Calculated properties

| Formula | Space group | Functional | Remark | Result |
|---|---|---|---|---|
| I-42m Zr3GeO8(001)/Fm-3m K2PtCl6(100) junction | - | r2SCAN+rVV10 with HSE06 band edges | - | valence band discontinuity ΔEv (positive if higher in Zr3GeO8) -1.30 eV; conduction band discontinuity ΔEc (positive if higher in Zr3GeO8) 1.49 eV |
| Ir(001) on Cu2O(111) (cuprite type) | - | r2SCAN+rVV10 with HSE06 band edges | - | barrier height ΦBn 1.19 eV |
| Pm-3m TmTl(110) grown on F-43m ZnTe(110) | - | r2SCAN+rVV10 | - | minimum distance across the interface d_min 2.73 Å; potential step due to the interface dipole -0.428 eV |
| P63/mmc MoSe2(0001) on R-3m Ba3Nb2O8(0001) | - | r2SCAN+rVV10 | - | W_sep 0.313 J/m2; minimum distance across the interface d_min 3.59 Å; potential step due to the interface dipole 0.531 eV |
| Pm-3m YZn(110) grown on R-3m GaGeTe(0001) | - | r2SCAN+rVV10 | - | minimum distance across the interface d_min 2.73 Å; potential step due to the interface dipole -0.300 eV |
| HfGe2 on Ga2AsSb(001) | - | r2SCAN with HSE06 band edges | this method failed a lab check: a barrier's change between two contacts on one III–V crystal; this method failed a lab check: a barrier's change between two nitrides or other such compounds on Si or Ge | barrier height ΦBn 0.244 eV; barrier height ΦBp 0.168 eV |
| P6_3/mmc La(0001) grown on Fm-3m CoSi2(111), lattice match 2 | - | r2SCAN+rVV10 | - | W_sep 3.74 J/m2; minimum distance across the interface d_min 2.94 Å; contact potential across the interface -1.87 eV |
| P-4m2 Si3Ge(112) [diamond structure (110)] grown on R-3m Sb2Te3(0001) | - | r2SCAN+rVV10 | - | W_sep 0.609 J/m2; minimum distance across the interface d_min 2.56 Å; potential step due to the interface dipole 0.329 eV |
| In4SbAs3 | P-43m | r2SCAN+rVV10 | - | shear modulus 26 GPa; elastic modulus (E) 68 GPa |
| Pa-3 CoS2(100) grown on Fm-3m Cu(100) | - | r2SCAN+rVV10 | - | W_sep 1.69 J/m2; minimum distance across the interface d_min 2.27 Å; contact potential across the interface 0.347 eV |
| P2_12_12_1 BaSiO3(001) grown on P6_3/mmc K3As(10-11) | - | r2SCAN+rVV10 | - | W_sep 0.451 J/m2; minimum distance across the interface d_min 2.55 Å; potential step due to the interface dipole 0.231 eV |
| bilayer with PtTeS on top of PdS2 | - | r2SCAN+rVV10 with HSE06 band edges | - | conduction band discontinuity ΔEc (positive if higher in PtTeS) -1.06 eV |